Calculated properties

r2SCAN ΔSCF on r2SCAN+rVV10 geometries run on clean surface of InGaZnO4 in the amorphous phase, O atom (bonded to H and O; donating an H bond to O) of intact adsorbed H2O2, adsorbed at a surface density of 0.86 × 10¹⁴ per cm² (remark: its lab check passed, but had no case like this; one small patch, and a learned potential made the glass; at best metastable, as a reacted form is lower; less sure, as electrons probably drifted into a level that the hole pulls down) finished: O 1s core-electron binding energy (CEBE) from the adsorbate-free substrate's vacuum level on a scale anchored to one measured line = 538.71 eV, binding energy offset of the oxygen 1s photoemission peak from the substrate's own peak = 2.67 eV, final-state (screening) contribution to the O 1s binding energy shift from the substrate line = 1.34 eV